Calculated properties

Task: estimate the r2SCAN+D3(BJ)-ATM result for Li2YSbTe2Se2 [P2/m, #10] (remark: doubtful: it includes the strain energy of another functional's geometry).
Answer: energy relative to the composition-weighted average of Li2YSbTe4 and Li2YSbSe4 in their P2/m forms 48.73 meV per atom